Compound & Symmetry & Method & Remark & Calculated band gap [eV] \\
\hline
tetragonal PbTiO3 & P4mm & HSE06 hybrid DFT & doubtful: it relaxed to a cell whose proportions differ from the given one's by over 8% & 3.16 \\
Ba6PtAs2 & C2/m & HSE06 hybrid DFT & - & 0.00 \\